Simulation summary

compound & case & theory & remark & result \\
\hline
substitutional defect As_W in an unsupported 2H-WSe₂ sheet one monolayer thick & - & hybrid DFT (HSE06) & not checked against measurements & formation energy when neutral (from solid As and bcc W) 4.81 eV \\
beta-Si₃N₄ & hafnium-for-silicon substitution next to an aluminum-for-silicon substitution, charge 0, spin 1/2, about Cs symmetry, nucleus: Si with 4 N at 1.73 to 1.75 Å, 3.26 Å from the atom with the most spin, mean of 2 alike & hybrid DFT (HSE06) & - & spin density integrated over the atom's Voronoi cell -0.001 electrons; local p-channel spin population (PAW-sphere projection) -0.001 electrons; atomic d spin population ρ_d (PAW sphere) 0.001 electrons \\
clean amorphous HfO₂ & O atom (in C2H3O2; bonded to C, and to Hf of the surface) of reacted acetic acid (split into C2H3O2 (on Hf) and H (on O)), coverage 0.84 per nm² & r2SCAN ΔSCF on r2SCAN+rVV10 geometries & not checked against measurements; one small patch, and a learned potential made the glass; other products may be lower & O 1s core-level shift (CLS) from the line of O bound to C in gas-phase AcOH -1.08 eV; initial-state component of the O 1s binding energy shift with respect to O bound to C in gaseous AcOH 0.86 eV; electronic relaxation part of the oxygen 1s XPS shift, referenced to O attached to C in AcOH vapour -1.94 eV \\
gaseous Mo(MeCp)(CO)2(NO) & name: dicarbonyl(methylcyclopentadienyl)(nitrosyl)molybdenum & G0W0@ωB97X-D3(BJ)//ωB97X-D3(BJ) & not checked against measurements & BE of occupied level 7 (levels counted from the highest, degeneracies grouped) 14.5 eV; BE of occupied level 8 (levels counted from the highest, degeneracies grouped) 14.7 eV; BE of occupied level 9 (levels counted from the highest, degeneracies grouped) 15.0 eV; BE of occupied level 10 (levels counted from the highest, degeneracies grouped) 15.1 eV; BE of occupied level 11 (levels counted from the highest, degeneracies grouped) 15.4 eV; BE of occupied level 12 (levels counted from the highest, degeneracies grouped) 15.5 eV \\
bare Mo(110) surface & N atom (bonded to C and Mo, and to Mo of the surface; one of 2 alike) of intact adsorbed Mo(NtBu)2(NMe2)2, coverage 0.65 per nm² & r2SCAN on r2SCAN+rVV10 geometries & at best metastable, as a reacted form is lower & Q_Bader of N (ground state) -1.21 e; Bader charge on N in the core-hole state, including the charge of the hole -1.18 e; increase in the adsorbate's Bader electron population with the core hole (an overestimate of the charge transfer) 0.88 \\
hydrogen interstitial in a-In₂O₃ & 180-atom sample no. 4 & r2SCAN + transition-state theory & a learned potential made the glass; the activation energy is too high, to judge by measurements & log₁₀(D₀ / cm² s⁻¹) for charge state +1, 100–400 °C -1.0 \\
2H-MoTe2 (P63/mmc) with Ge on 2.08% of the Te sites (5.4×10²⁰ cm⁻³) & bulk layered crystal, periodic array of neutral dopants, at the undoped r2SCAN+rVV10 lattice, no spin-orbit coupling & TASK on r2SCAN+rVV10 geometries & not checked against measurements & calculated energy gap change due to doping, between the band edges of host character 0.006 eV \\
Ce-doped rutile TiO₂ (1 Ce replacing Ti in 16 formula units) & stress-free, space group Fmm2, the ideal rutile cell's axes a ≤ b & DFT-LDA & not checked against measurements; the rutile cell can't hold a distortion that may lower it; functionals disagree on how polar it is; its symmetry isn't settled; undoped rutile TiO2 comes out much too soft; includes local shifts around the defects & average polar shift of Ti in the a direction 0.001 Å; average b-axis polar displacement of titanium atoms 0.001 Å; mean polar off-centring of titanium along the c axis 0.000 Å \\